DFT results

Task: estimate the rev-vdW-DF2 result for the reaction Cu(acac)2* → Cu(acac)* + acac* on Al-terminated θ-CuAl2(001) (acac: acetylacetonate) (remark: the saddle has no imaginary mode on a rigid slab; the surface itself rearranges; it probably has a faster way to split; an earlier saddle may be higher).
Answer: change in forward activation energy on including zero-point energy -0.02 eV

Q: What does HSE06 hybrid DFT give for a Mg dopant on a Ga site neighboring a Ga-on-As antisite in zinc blende gallium arsenide (F-43m) (in its lowest form at each charge)?
A: The relaxation volume in charge state 0 is 13.9 Å^3, the minimum dE_f/dε over defect orientations for biaxial tensile strain in the (001) plane, charge state 0 is -91 meV/%, the biaxial strain coefficient of the defect formation energy ((001) plane, tensile positive), highest value over all orientations, charge state 0 is -62 meV/%, the strain sensitivity of the defect formation energy under [110] uniaxial tensile stress, signed minimum over orientations (q = 0) is -93 meV/% and the dE_f/dε for uniaxial stress ∥ [110] (ε > 0 in tension, q = 0, max. over orientations) is 4 meV/%.

Q: What does r2SCAN meta-GGA give for one impact of a neutral 25 eV Ar atom on rearranged form of amorphous SiO2 with F (incident along the normal, aimed at a point 0.1 Å from the highest atom, which is F, on a line that passes 0.10 Å from F 0.8 Å above the top and 1.02 Å from Si 0.4 Å below the top, slab at 0 K, at the moment of the greatest force on the projectile) (remark: not checked against measurements; one trajectory, not a mean; a learned potential made the glass)?
A: The potential energy change ΔE_pot from the resting slab and far-off projectile is 10.17 eV.

Q: What does LAK on r2SCAN geometries give for an O atom (bonded to 3 In and 1 Zn at 2.17 to 2.27 Å) in amorphous InGaZnO_x (In/Ga/Zn molar ratio 2/1/3) (defect-free, quenched sample 4) (remark: such values missed their lab check; a learned potential made the glass)?
A: The nuclear quadrupole coupling constant C_Q of ¹⁷O is -1.86 MHz.